Simulation summary

formula & symmetry & system & method & remark & result \\
\hline
diamond-cubic germanium & Fd-3m, no. 227 & vacancy–Ga complex (VGe–GaGe), at the measured lattice, charge -1, atom: Ge with 1 Ga at 2.42 Å and 3 Ge at 2.44 to 2.47 Å, 2.4 Å from the defect & r2SCAN & the ground state's spin is unsure & Bader charge of Ge (ground state) -0.11 e; change in the Bader charge of Ge (from the perfect crystal) -0.11 e \\
hexagonal TaN (tantalum mononitride) & P-6m2, no. 187 & Ge substituting for N (GeN) & r2SCAN & - & Bader charge of Ge -1.00 e; magnetic moment of Ge 0 μB; relaxation volume 13.8 Å³; shortest Ge-Ta distance 2.36 Å; shortest Ge-N distance 2.94 Å \\
quartz-type germanium oxide & - & H–vacancy complex (H$_\text{i}$–Vac$_\text{Ge}$), charge -3, atom: Ge with 5 O at 1.78 to 1.92 Å and 1 Ge at 2.69 Å, 1.9 Å from the defect & r2SCAN & - & Bader charge of Ge (ground state) 2.49 e; change in the Bader charge of Ge (from the perfect crystal) -0.03 e \\
hexagonal Ru (ruthenium metal) & P6$_{3}$/mmc, no. 194 & (0001) cleavage with Ge replacing Ru atoms at the fracture plane, 1 Ge per 4 primitive in-plane unit cells (planar density 3.95 × 10¹⁴ cm⁻²), electrically neutral cell, cleaved between layers initially 2.13 Å apart, Ge on the relaxed fracture surface & r2SCAN & r2SCAN probably overstates the clean faces' magnetism & Bader charge of Ge 0.10 e; shortest Ge-Ru distance 2.711 Å; height of Ge above the outermost host atom 0.19 Å \\